DFT results

We ran r2SCAN meta-GGA on an In atom (bonded to 4 O; to 5 O without the defect; 2.87 Å from the defect) at an O vacancy (charge 0; the missing O was bonded to 1 In, 1 Ga and 1 Zn; nearest metals Ga at 1.7 Å, Zn at 1.7 Å, In at 2.9 Å, Ga at 3.1 Å and Ga at 3.2 Å) in amorphous In-Ga-Zn-O (In:Ga:Zn = 1:2:1) (remark: not checked against measurements; a learned potential made the glass; includes a lasting rearrangement of the glass; with the core hole its sign may differ) and found that its initial-state In 1s binding-energy shift (relative to its element's mean in the defect-free film) is 0.95 eV and its initial-state In 1s binding-energy shift (relative to the same atom without the defect) is 0.30 eV.

When an In atom (bonded to 6 O; 2.54 Å from the defect) at interstitial H (charge +1; as a hydroxyl; nearest metals In at 2.5 Å, In at 2.6 Å, In at 2.8 Å, Ga at 2.9 Å and In at 3.0 Å) in amorphous In-Ga oxide (In:Ga = 2:1) is calculated with r2SCAN meta-GGA (remark: not checked against measurements; a learned potential made the glass; includes a lasting rearrangement of the glass; without the cell's charged background, about 0.2 eV higher per unit of positive charge; with the core hole its sign may differ), the initial-state In 1s binding-energy shift (relative to its element's mean in the defect-free film) is -0.34 eV and the initial-state In 1s binding-energy shift (relative to the same atom without the defect) is 0.06 eV.

When an In atom (bonded to 6 O; 3.51 Å from the defect) at an O vacancy (charge +2; the missing O was bonded to 3 In and 1 Ga; nearest metals In at 2.1 Å, Ga at 2.4 Å, In at 2.5 Å, In at 2.7 Å and Ga at 3.3 Å) in amorphous oxide of In and Ga in the atomic ratio 3:1 is calculated with r2SCAN meta-GGA (remark: not checked against measurements; a learned potential made the glass; without the cell's charged background, about 0.2 eV higher per unit of positive charge; with the core hole its sign may differ), the initial-state In 1s binding-energy shift (relative to its element's mean in the defect-free film) is 0.18 eV and the initial-state In 1s binding-energy shift (relative to the same atom without the defect) is 0.26 eV.

We ran r2SCAN meta-GGA on an In atom (bonded to 5 O; to 6 O without the defect; 3.85 Å from the defect) at an O vacancy (charge +2; the missing O was bonded to 2 In and 1 Zn; nearest metals In at 2.4 Å, Zn at 2.6 Å, In at 2.8 Å, In at 3.0 Å and In at 3.1 Å) in amorphous In-Zn oxide (In:Zn = 2:1) (remark: not checked against measurements; a learned potential made the glass; without the cell's charged background, about 0.2 eV higher per unit of positive charge; with the core hole its sign may differ) and found that its initial-state In 1s binding-energy shift (relative to its element's mean in the defect-free film) is 0.01 eV and its initial-state In 1s binding-energy shift (relative to the same atom without the defect) is 0.20 eV.

When an In atom (bonded to 6 O; 3.47 Å from the defect) at an O vacancy holding one H (charge +1; as H on metal; the missing O was bonded to 4 Zn; nearest metals Zn at 1.9 Å, Zn at 1.9 Å, Zn at 2.0 Å, Zn at 2.5 Å and Zn at 3.5 Å) in amorphous In-Zn oxide (In:Zn = 1:2) is calculated with r2SCAN meta-GGA (remark: not checked against measurements; a learned potential made the glass; without the cell's charged background, about 0.2 eV higher per unit of positive charge; with the core hole its sign may differ), the initial-state In 1s binding-energy shift (relative to its element's mean in the defect-free film) is 0.05 eV and the initial-state In 1s binding-energy shift (relative to the same atom without the defect) is 0.00 eV.

When an In atom (bonded to 5 O; 3.51 Å from the defect) at an O vacancy with one H 2.7 Å away (charge -1; as H on metal; the missing O was bonded to 3 In; the metals nearest to the vacant site are Ga at 1.6 Å, In at 2.1 Å, In at 2.1 Å, In at 2.2 Å and In at 3.9 Å) in amorphous In-Ga-Zn-O (In:Ga:Zn = 10:1:1) is calculated with r2SCAN meta-GGA (remark: not checked against measurements; a learned potential made the glass; it may ionize in a larger cell; metals trap two of the electrons, and in HSE06 such forms are almost never as stable as charge +1; without the cell's charged background, about 0.2 eV higher per unit of positive charge; with the core hole its sign may differ), the initial-state In 1s binding-energy shift (relative to its element's mean in the defect-free film) is 0.32 eV and the initial-state In 1s binding-energy shift (relative to the same atom without the defect) is 0.01 eV.

When an In atom (bonded to 6 O; 2.54 Å from the defect) at interstitial H (charge +1; as a hydroxyl; nearest metals Ga at 2.3 Å, Ga at 2.5 Å, In at 2.5 Å, Ga at 2.6 Å and Ga at 3.0 Å) in amorphous oxide of In and Ga in the atomic ratio 1:5 is calculated with r2SCAN meta-GGA (remark: not checked against measurements; a learned potential made the glass; without the cell's charged background, about 0.2 eV higher per unit of positive charge; with the core hole its sign may differ), the initial-state In 1s binding-energy shift (relative to its element's mean in the defect-free film) is -0.25 eV and the initial-state In 1s binding-energy shift (relative to the same atom without the defect) is -0.07 eV.

We ran r2SCAN meta-GGA on an In atom (bonded to 5 O; 3.96 Å from the defect) at interstitial H (charge -1; as a hydroxyl; nearest metals Ga at 2.5 Å, In at 2.7 Å, Ga at 3.1 Å, In at 3.2 Å and Ga at 3.2 Å) in amorphous oxide of In and Ga in the atomic ratio 1:2 (remark: not checked against measurements; a learned potential made the glass; the structure isn't a minimum in HSE06; metals trap two of the electrons, and in HSE06 such forms are almost never as stable as charge +1; includes a lasting rearrangement of the glass; without the cell's charged background, about 0.2 eV higher per unit of positive charge; with the core hole its sign may differ) and found that its initial-state In 1s binding-energy shift (relative to its element's mean in the defect-free film) is 0.01 eV and its initial-state In 1s binding-energy shift (relative to the same atom without the defect) is -0.38 eV.

We ran r2SCAN meta-GGA on an In atom (bonded to 5 O; 3.75 Å from the defect) at interstitial H (charge +1; as a hydroxyl; nearest metals Ga at 2.4 Å, Ga at 2.5 Å, In at 2.7 Å, Ga at 2.9 Å and Ga at 3.0 Å) in amorphous In-Ga-Zn-O (In:Ga:Zn = 2:3:1) (remark: not checked against measurements; a learned potential made the glass; without the cell's charged background, about 0.2 eV higher per unit of positive charge; with the core hole its sign may differ) and found that its initial-state In 1s binding-energy shift (relative to its element's mean in the defect-free film) is -0.17 eV and its initial-state In 1s binding-energy shift (relative to the same atom without the defect) is 0.14 eV.

When an In atom (bonded to 6 O; 3.99 Å from the defect) at interstitial H (charge -1; as H on metal; nearest metals Zn at 1.6 Å, In at 1.9 Å, Zn at 2.2 Å, In at 3.2 Å and In at 3.2 Å) in amorphous oxide of In and Zn in the atomic ratio 1:1 is calculated with r2SCAN meta-GGA (remark: not checked against measurements; a learned potential made the glass; usually not the lowest form at this charge; without the cell's charged background, about 0.2 eV higher per unit of positive charge; with the core hole its sign may differ), the initial-state In 1s binding-energy shift (relative to its element's mean in the defect-free film) is -0.31 eV and the initial-state In 1s binding-energy shift (relative to the same atom without the defect) is -0.19 eV.

We ran r2SCAN meta-GGA on an In atom (bonded to 6 O; 3.98 Å from the defect) at an O vacancy (charge 0; the missing O was bonded to 2 In, 1 Ga and 1 Zn; nearest metals Ga at 1.4 Å, In at 2.0 Å, In at 2.2 Å, Zn at 2.6 Å and Ga at 3.2 Å) in amorphous In-Ga-Zn-O (In:Ga:Zn = 3:1:1) (remark: not checked against measurements; a learned potential made the glass; it may ionize in a larger cell; with the core hole its sign may differ) and found that its initial-state In 1s binding-energy shift (relative to its element's mean in the defect-free film) is -0.22 eV and its initial-state In 1s binding-energy shift (relative to the same atom without the defect) is 0.05 eV.

We ran r2SCAN meta-GGA on an In atom (bonded to 5 O; 3.91 Å from the defect) at an O vacancy holding one H (charge -1; as H on metal; the missing O was bonded to 2 In and 2 Zn; nearest metals Zn at 2.0 Å, In at 2.0 Å, Zn at 2.2 Å, In at 2.4 Å and Zn at 3.1 Å) in amorphous In-Ga-Zn-O (In:Ga:Zn = 5:1:6) (remark: not checked against measurements; a learned potential made the glass; it may ionize in a larger cell; metals trap two of the electrons, and in HSE06 such forms are almost never as stable as charge +1; without the cell's charged background, about 0.2 eV higher per unit of positive charge; with the core hole its sign may differ) and found that its initial-state In 1s binding-energy shift (relative to its element's mean in the defect-free film) is 0.10 eV and its initial-state In 1s binding-energy shift (relative to the same atom without the defect) is -0.01 eV.

When an In atom (bonded to 5 O; 3.90 Å from the defect) at an O vacancy holding one H (charge -1; as H on metal; the missing O was bonded to 2 In and 1 Ga; nearest metals Ga at 1.9 Å, In at 2.3 Å, In at 2.3 Å, In at 3.3 Å and In at 3.5 Å) in amorphous In-Ga-Zn-O (In:Ga:Zn = 3:2:1) is calculated with r2SCAN meta-GGA (remark: not checked against measurements; a learned potential made the glass; it may ionize in a larger cell; metals trap two of the electrons, and in HSE06 such forms are almost never as stable as charge +1; without the cell's charged background, about 0.2 eV higher per unit of positive charge; with the core hole its sign may differ), the initial-state In 1s binding-energy shift (relative to its element's mean in the defect-free film) is 0.00 eV and the initial-state In 1s binding-energy shift (relative to the same atom without the defect) is 0.03 eV.

When an In atom (with a share of the trapped electrons; neighbours O at 2.09, 2.14, 2.16 and 2.54 Å; nearest metal Zn at 2.52 Å; 1.72 Å from the defect) at an O vacancy (charge 0; the missing O was bonded to 3 In and 1 Zn; nearest metals In at 1.7 Å, Zn at 1.9 Å, In at 2.5 Å, In at 2.6 Å and In at 3.2 Å) in amorphous In-Ga-Zn-O (In:Ga:Zn = 2:1:3) is calculated with r2SCAN meta-GGA (remark: not checked against measurements; a learned potential made the glass; includes a lasting rearrangement of the glass; with the core hole its sign may differ), the initial-state In 1s binding-energy shift (relative to its element's mean in the defect-free film) is -0.07 eV and the initial-state In 1s binding-energy shift (relative to the same atom without the defect) is 0.27 eV.

We ran r2SCAN meta-GGA on an In atom (neighbours O at 2.14, 2.15, 2.20, 2.33 and 2.41 Å; H at 1.77 Å; nearest metal Zn at 3.06 Å; 1.77 Å from the defect) at interstitial H (charge -1; as H on metal; nearest metals In at 1.8 Å, In at 1.9 Å, In at 3.0 Å, In at 3.5 Å and Zn at 3.6 Å) in amorphous In-Zn oxide (In:Zn = 5:1) (remark: not checked against measurements; a learned potential made the glass; usually not the lowest form at this charge; without the cell's charged background, about 0.2 eV higher per unit of positive charge; with the core hole its sign may differ) and found that its initial-state In 1s binding-energy shift (relative to its element's mean in the defect-free film) is 0.36 eV and its initial-state In 1s binding-energy shift (relative to the same atom without the defect) is -0.17 eV.

When an In atom (neighbours O at 2.04, 2.07, 2.10, 2.24, 2.30 and 2.62 Å; nearest metal Ga at 2.95 Å; 3.1 Å from the defect) at interstitial H (charge +1; as a hydroxyl; nearest metals Ga at 2.5 Å, In at 2.7 Å, Ga at 2.9 Å, In at 3.1 Å and Zn at 3.1 Å) in InGaZnO₄ (amorphous, quench rate = 3 K/ps) is calculated with r2SCAN meta-GGA (remark: not checked against measurements; a learned potential made the glass; without the cell's charged background, about 0.2 eV higher per unit of positive charge; with the core hole its sign may differ), the initial-state In 1s binding-energy shift (relative to its element's mean in the defect-free film) is 0.12 eV and the initial-state In 1s binding-energy shift (relative to the same atom without the defect) is 0.52 eV.

We ran r2SCAN meta-GGA on an In atom (bonded to 5 O and 1 H; to 6 O without the defect; 2.08 Å from the defect) at an O vacancy holding one H (charge +1; as H on metal; the missing O was bonded to 4 In; nearest metals In at 2.1 Å, In at 2.2 Å, In at 2.3 Å, In at 2.8 Å and In at 3.8 Å) in amorphous In-Ga-Zn-O (In:Ga:Zn = 4:1:1) (remark: not checked against measurements; a learned potential made the glass; without the cell's charged background, about 0.2 eV higher per unit of positive charge; with the core hole its sign may differ) and found that its initial-state In 1s binding-energy shift (relative to its element's mean in the defect-free film) is 0.30 eV and its initial-state In 1s binding-energy shift (relative to the same atom without the defect) is 0.44 eV.

When an In atom (bonded to 4 O; 3.82 Å from the defect) at an O vacancy (charge 0; the missing O was bonded to 1 In, 1 Ga and 1 Zn; nearest metals Ga at 1.7 Å, Zn at 1.8 Å, Zn at 2.6 Å, In at 2.9 Å and Ga at 3.7 Å) in amorphous In-Ga-Zn-O (In:Ga:Zn = 2:1:2) is calculated with r2SCAN meta-GGA (remark: not checked against measurements; a learned potential made the glass; with the core hole its sign may differ), the initial-state In 1s binding-energy shift (relative to its element's mean in the defect-free film) is -0.01 eV and the initial-state In 1s binding-energy shift (relative to the same atom without the defect) is -0.15 eV.

We ran r2SCAN meta-GGA on an In atom (with a share of the trapped electrons; neighbours O at 2.06, 2.09 and 2.13 Å; nearest metal Zn at 2.72 Å; 1.82 Å from the defect) at an O vacancy holding one H (charge -1; as H on metal; the missing O was bonded to 1 In and 2 Zn; nearest metals Zn at 1.6 Å, Zn at 1.8 Å, In at 1.8 Å, Zn at 2.8 Å and In at 2.9 Å) in amorphous In-Ga-Zn-O (In:Ga:Zn = 1:1:4) (remark: not checked against measurements; a learned potential made the glass; metals trap two of the electrons, and in HSE06 such forms are almost never as stable as charge +1; without the cell's charged background, about 0.2 eV higher per unit of positive charge; with the core hole its sign may differ) and found that its initial-state In 1s binding-energy shift (relative to its element's mean in the defect-free film) is -0.13 eV and its initial-state In 1s binding-energy shift (relative to the same atom without the defect) is -0.18 eV.

We ran r2SCAN meta-GGA on an In atom (bonded to 6 O; 3.96 Å from the defect) at interstitial H (charge +1; as a hydroxyl; nearest metals In at 2.5 Å, Ga at 2.5 Å, In at 2.6 Å, In at 2.7 Å and Zn at 2.8 Å) in amorphous In-Ga-Zn-O (In:Ga:Zn = 3:1:2) (remark: not checked against measurements; a learned potential made the glass; without the cell's charged background, about 0.2 eV higher per unit of positive charge; with the core hole its sign may differ) and found that its initial-state In 1s binding-energy shift (relative to its element's mean in the defect-free film) is -0.30 eV and its initial-state In 1s binding-energy shift (relative to the same atom without the defect) is 0.00 eV.

When an In atom (bonded to 5 O and 1 H; to 5 O without the defect; 2.02 Å from the defect) at an O vacancy holding one H (charge +1; as H on metal; the missing O was bonded to 4 In; nearest metals In at 2.3 Å, In at 2.4 Å, In at 2.5 Å, In at 2.5 Å and In at 3.0 Å) in amorphous In2O3 is calculated with r2SCAN meta-GGA (remark: not checked against measurements; a learned potential made the glass; without the cell's charged background, about 0.2 eV higher per unit of positive charge; with the core hole its sign may differ), the initial-state In 1s binding-energy shift (relative to its element's mean in the defect-free film) is -0.55 eV and the initial-state In 1s binding-energy shift (relative to the same atom without the defect) is -0.12 eV.